DFT results

compound  symmetry  functional  change in cohesive energy on going from DFT to diffusion QMC [eV per atom]
H3OI  R3m  diffusion Monte Carlo on cohesion (with LDA's fixed nodes, against r2SCAN+rVV10)  -0.06
Ba5Sb4  Cmce  diffusion Monte Carlo on cohesion (with LDA's fixed nodes, against r2SCAN)  -0.13
BaSiN2  Cmce  diffusion Monte Carlo on cohesion (with LDA's fixed nodes, against r2SCAN)  0.02
triclinic CaSi2O5  -  diffusion Monte Carlo on cohesion (with LDA's fixed nodes, against r2SCAN)  0.05
Na4Mg(SCN)6  P-31c  diffusion Monte Carlo on cohesion (with LDA's fixed nodes, against r2SCAN)  -0.07
Na2S  P63/mmc  diffusion Monte Carlo on cohesion (with LDA's fixed nodes, against r2SCAN)  0.02
AlSb  F-43m  diffusion Monte Carlo on cohesion (with LDA's fixed nodes, against r2SCAN)  0.01
sodalite-type Al6Sr4O12S  -  diffusion Monte Carlo on cohesion (with LDA's fixed nodes, against r2SCAN)  -0.01
Mg2CaAs2  P-3m1  diffusion Monte Carlo on cohesion (with LDA's fixed nodes, against r2SCAN)  -0.10
rock-salt LiBr  -  diffusion Monte Carlo on cohesion (with LDA's fixed nodes, against r2SCAN)  0.14
AlAsO4  I-4  diffusion Monte Carlo on cohesion (with LDA's fixed nodes, against r2SCAN+rVV10)  -0.02
ClF3  Pnma  diffusion Monte Carlo on cohesion (with LDA's fixed nodes, against r2SCAN+rVV10)  -0.26
Ba3Sb2O6  P-1  diffusion Monte Carlo on cohesion (with LDA's fixed nodes, against r2SCAN)  -0.11
gamma-P3N5  Imm2  diffusion Monte Carlo on cohesion (with LDA's fixed nodes, against r2SCAN)  -0.03
MgNaAs  P4/nmm  diffusion Monte Carlo on cohesion (with LDA's fixed nodes, against r2SCAN)  -0.07
orthorhombic perovskite MgNaH3  -  diffusion Monte Carlo on cohesion (with LDA's fixed nodes, against r2SCAN)  -0.01
CaP2  Pna21  diffusion Monte Carlo on cohesion (with LDA's fixed nodes, against r2SCAN)  -0.19
Ca5O6H2  P-3m1  diffusion Monte Carlo on cohesion (with LDA's fixed nodes, against r2SCAN+rVV10)  -0.20
MgB4  Pnma  diffusion Monte Carlo on cohesion (with LDA's fixed nodes, against r2SCAN)  -0.22
Sr2CN2F2  P-3m1  diffusion Monte Carlo on cohesion (with LDA's fixed nodes, against r2SCAN+rVV10)  -0.11
Si2C6H18S  C2/c  diffusion Monte Carlo on cohesion (with LDA's fixed nodes, against r2SCAN)  0.03
NaK3P2O6F2  P-3m1  diffusion Monte Carlo on cohesion (with LDA's fixed nodes, against r2SCAN)  -0.03
SrCaC2O6  Pmc21  diffusion Monte Carlo on cohesion (with LDA's fixed nodes, against r2SCAN)  -0.09
SrCa2O3  P-3m1  diffusion Monte Carlo on cohesion (with LDA's fixed nodes, against r2SCAN)  -0.15